{"compound": "L12 MnPt3", "space_group": "Pm-3m", "system": "Ru substituting for Pt, 1 out of 24", "method": "PBEsol", "remark": "doubtful", "density of states within about 0.4 eV of the Fermi energy [states/eV per atom]": 0.835, "spin polarisation in the vicinity of the Fermi level [%]": 38.05, "net spin magnetic moment per cell [μ_B]": 31.58, "maximum local spin moment [μ_B]": 3.756}
{"compound": "Hf3NbAl2C2", "space_group": "P3m1", "system": "neutral native C interstitial, 32-atom simulation cell", "method": "PBEsol", "density of states within about 0.4 eV of the Fermi energy [states/eV per atom]": 0.369}
{"compound": "TiPtAl", "space_group": "P6_3/mmc", "method": "WC", "density of states within about 0.4 eV of the Fermi energy [states/eV per atom]": 0.758}
{"compound": "RhPt4", "space_group": "R-3m", "system": "Ir substituting for Pt (next to 12 Pt), 1 out of 28", "method": "LDA", "density of states within about 0.4 eV of the Fermi energy [states/eV per atom]": 1.552}
{"compound": "TaGe", "space_group": "P213", "method": "HSE06", "density of states within about 0.4 eV of the Fermi energy [states/eV per atom]": 0.262}
{"compound": "HfTaS2Te2", "space_group": "P3m1", "method": "LDA", "density of states within about 0.4 eV of the Fermi energy [states/eV per atom]": 0.438}
{"compound": "Ta3Cu2AuZn6", "space_group": "Cmmm", "method": "BEEF-vdW", "density of states within about 0.4 eV of the Fermi energy [states/eV per atom]": 0.380, "ΔH_mix relative to TaCuZn2 (P4/mmm) and TaAuZn2 (P4/mmm) [meV per atom]": -0.428}
{"compound": "HfTi3Al2C2", "space_group": "P3m1", "system": "Nb substituting for Ti (site 3 of 3), 1 out of 12", "method": "r²SCAN+SOC", "density of states within about 0.4 eV of the Fermi energy [states/eV per atom]": 0.349}
{"compound": "Sc5SnTe5", "space_group": "C2/m", "method": "vdW-DF-C09", "density of states within about 0.4 eV of the Fermi energy [states/eV per atom]": 0.324}
{"compound": "Ti3HfCN3", "space_group": "Amm2", "system": "Zr substituting for Ti (next to 1 C and 5 N), 16.7% Zr", "method": "PBEsol", "density of states within about 0.4 eV of the Fermi energy [states/eV per atom]": 0.337}
{"compound": "NbPd5Zn", "space_group": "P4/mmm", "system": "neutral Pd-on-Zn antisite, 28-atom simulation cell", "method": "HSE06", "density of states within about 0.4 eV of the Fermi energy [states/eV per atom]": 0.308}
{"compound": "Y12Ni6Sn", "space_group": "Im-3", "method": "HISS", "density of states within about 0.4 eV of the Fermi energy [states/eV per atom]": 0.631}
{"compound": "TiCu7Al5", "space_group": "C2", "system": "Zn substituting for Al (next to 6 Cu), 1 out of 10", "method": "LDA", "density of states within about 0.4 eV of the Fermi energy [states/eV per atom]": 0.391}
{"compound": "Ti4InSbN2", "space_group": "P-6m2", "system": "neutral In monovacancy, 32-atom simulation cell", "method": "EV93", "density of states within about 0.4 eV of the Fermi energy [states/eV per atom]": 0.637}
{"compound": "Eu2ZnCu3Ga4", "space_group": "Cm", "method": "r²SCAN", "density of states within about 0.4 eV of the Fermi energy [states/eV per atom]": 1.452, "spin polarisation in the vicinity of the Fermi level [%]": 69.10, "maximum local spin moment [μ_B]": 6.801, "ΔH_mix relative to EuCu2Ga2 (P4/nmm) and EuZn2Ga2 (P4/nmm) [meV per atom]": -1.661}
{"compound": "Sc3Co2In4", "space_group": "P-6", "system": "Rh substituting for Co (6-fold site), 1 out of 6", "method": "r²SCAN", "density of states within about 0.4 eV of the Fermi energy [states/eV per atom]": 0.473, "spin polarisation in the vicinity of the Fermi level [%]": -9.24, "net spin magnetic moment per cell [μ_B]": 1.662, "maximum local spin moment [μ_B]": 1.088}
{"compound": "NbW3Se7Te", "space_group": "P3m1", "system": "neutral Se monovacancy (site 3 of 7), 48-atom simulation cell", "method": "optB86b-vdW", "density of states within about 0.4 eV of the Fermi energy [states/eV per atom]": 0.327}
{"compound": "HfZr4Se7Te3", "space_group": "P3m1", "system": "P substituting for Se (site 7 of 7), 1 out of 21", "method": "HSE06+D3(BJ)", "density of states within about 0.4 eV of the Fermi energy [states/eV per atom]": 0.138}
{"compound": "calcium iridate", "space_group": "P6_322", "system": "Rh substituting for Ir, 1 out of 6", "method": "MN15-L", "density of states within about 0.4 eV of the Fermi energy [states/eV per atom]": 0.382}
{"compound": "Sn2TiTe5Se", "space_group": "Cm", "method": "rev-vdW-DF2", "density of states within about 0.4 eV of the Fermi energy [states/eV per atom]": 0.697, "ΔH_mix relative to Sn2TiSe6 (P-31m) and Sn2TiTe6 (P-31m) [meV per atom]": -4.034}
{"compound": "YNi3AlB", "space_group": "P6/mmm", "system": "neutral Ni vacancy, 36-atom cell", "method": "LDA", "density of states within about 0.4 eV of the Fermi energy [states/eV per atom]": 0.599}
{"compound": "PdSnSe3", "system": "P substituting for Se (next to 3 Pd) in a sheet, 1 out of 12", "method": "PBEsol", "remark": "doubtful: the average over energy may be far from the value at the Fermi level itself, and can even change the other way", "density of states within about 0.4 eV of the Fermi energy [states/eV per atom]": 0.335}
{"compound": "Ca3Cu4", "space_group": "R-3", "system": "Fe substituting for Cu (site 1 of 3), 1 out of 16", "method": "WC", "density of states within about 0.4 eV of the Fermi energy [states/eV per atom]": 0.530, "spin polarisation in the vicinity of the Fermi level [%]": -19.38, "net spin magnetic moment per cell [μ_B]": 1.573, "maximum local spin moment [μ_B]": 2.259}
{"compound": "NbWAl10", "space_group": "P312", "system": "Cd substituting for Al (site 2 of 5), 1 in 40", "method": "PBEsol", "density of states within about 0.4 eV of the Fermi energy [states/eV per atom]": 0.421}